Simulation summary

Task: estimate the DFT (r2SCAN) result for TiFe2B2 (titanium iron boride) (I4/mmm).
Answer: magnetic moment at the Ti site -0.05 μ_B, magnetic moment at the Fe site 2.02 μ_B and magnetic moment at the B site -0.05 μ_B

Q: What does r2SCAN+rVV10 give for Ba2NpCl8 (C2/m)?
A: The magnetic moment at the Np site is 2.90 μ_B.